gaseous Zr(MeCp)2Me(OMe)⁺ (doublet, cation of: methoxo(methyl)bis(methylcyclopentadienyl)zirconium) was studied in ωB97X-D3(BJ), where its stockholder (Hirshfeld) charge on Zr equals 0.59 e, its least positive Hirshfeld charge on one methylcyclopentadienyl ligand equals 0.15 e, its most positive Hirshfeld charge on one methylcyclopentadienyl ligand equals 0.17 e, its methyl ligand charge (Hirshfeld) equals 0.24 e, its Hirshfeld fragment charge of CH3O equals -0.14 e and its unpaired spin population on zirconium from Hirshfeld analysis equals 0.16.
Within ωB97X-D3(BJ), gaseous Zr(OtBu) (name: (tert-butoxo)zirconium) is found to have a stockholder (Hirshfeld) charge on Zr of 0.12 e, a net Hirshfeld charge on the OtBu ligand of -0.12 e, an unpaired spin population on zirconium from Hirshfeld analysis of 1.00 and a Hirshfeld-integrated spin density ρs on the tert-butoxide group of 0.00.
gaseous ZrCp2Cl⁺ (singlet, cation of: chlorobis(cyclopentadienyl)zirconium) was studied in ωB97X-D3(BJ), where its stockholder (Hirshfeld) charge on Zr equals 0.67 e, its Hirshfeld charge per Cp ligand equals 0.25 e and its stockholder (Hirshfeld) charge on Cl equals -0.17 e.
Within ωB97X-D3(BJ), gaseous Zr(NEt2)⁻ (triplet, anion of: (diethylamido)zirconium) is found to have a stockholder (Hirshfeld) charge on Zr of -0.58 e, a net Hirshfeld charge on the diethylamide ligand of -0.42 e, an unpaired spin population on zirconium from Hirshfeld analysis of 1.93 and a Hirshfeld spin on the diethylamide ligand of 0.07.
Within ωB97X-D3(BJ), gaseous ZrCl(NMe2) (name: chloro(dimethylamido)zirconium) (remark: a ground state's spin is unsure) is found to have a stockholder (Hirshfeld) charge on Zr of 0.40 e, a stockholder (Hirshfeld) charge on Cl of -0.27 e, a Hirshfeld partial charge of the N(CH3)2 ligand of -0.13 e, an unpaired spin population on zirconium from Hirshfeld analysis of 1.89, an unpaired spin population on chlorine from Hirshfeld analysis of 0.04 and a Hirshfeld spin density on the NMe2 ligand of 0.08.
gaseous Zr(OMe)4(NH3)⁺ (doublet, cation of: amminetetramethoxozirconium) was studied in ωB97X-D3(BJ), where its stockholder (Hirshfeld) charge on Zr equals 0.82 e, its lowest charge on any coordinated methoxy group from Hirshfeld population analysis equals -0.16 e, its maximum Hirshfeld charge among the OMe ligands equals 0.28 e, its ammine ligand charge (Hirshfeld) equals 0.34 e, its unpaired spin population on zirconium from Hirshfeld analysis equals 0.00 and its lowest single-ligand methoxide spin population (Hirshfeld analysis) equals 0.00.
gaseous Zr(SiMe3)Cl3 (name: trichloro(trimethylsilyl)zirconium) was studied in ωB97X-D3(BJ), where its stockholder (Hirshfeld) charge on Zr equals 0.53 e, its Hirshfeld charge on the trimethylsilyl ligand equals 0.00 e and its Hirshfeld charge q(Cl) per atom equals -0.17 e.
gaseous ZrF4⁻ (doublet, anion of: zirconium tetrafluoride) was studied in ωB97X-D3(BJ), where its stockholder (Hirshfeld) charge on Zr equals 0.47 e, its Hirshfeld charge q(F) per atom equals -0.37 e, its unpaired spin population on zirconium from Hirshfeld analysis equals 0.91 and its Hirshfeld spin population per F atom equals 0.02.
gaseous Zr(OH)⁺ (triplet, cation of: hydroxozirconium) was studied in ωB97X-D3(BJ), where its stockholder (Hirshfeld) charge on Zr equals 1.06 e, its hydroxo ligand Hirshfeld charge q(OH) equals -0.06 e, its unpaired spin population on zirconium from Hirshfeld analysis equals 1.98 and its Hirshfeld spin population on the hydroxo ligand equals 0.02.
gaseous Zr(OEt)3⁺ (singlet, cation of: triethoxozirconium) was studied in ωB97X-D3(BJ), where its stockholder (Hirshfeld) charge on Zr equals 1.17 e and its Hirshfeld charge on each ethoxo ligand equals -0.06 e.
gaseous ZrCl2I⁻ (triplet, anion of: dichloroiodozirconium) was studied in ωB97X-D3(BJ) (remark: a ground state's spin is unsure), where its stockholder (Hirshfeld) charge on Zr equals 0.10 e, its Hirshfeld charge q(Cl) per atom equals -0.35 e, its stockholder (Hirshfeld) charge on I equals -0.40 e, its unpaired spin population on zirconium from Hirshfeld analysis equals 1.80, its Hirshfeld spin population per Cl atom equals 0.04 and its unpaired spin population on iodine from Hirshfeld analysis equals 0.11.